DFT results

HISS run on MgC₂ (P4₂/mnm, #136), (110) surface, 5.5 Å slab finished: computed lowest direct bandgap = 5.123 eV
r²SCAN+rVV10 run on Ca₂Hf₃O₈ (C2/m, #12), (100) surface, 15.7 Å slab finished: computed lowest direct bandgap = 4.157 eV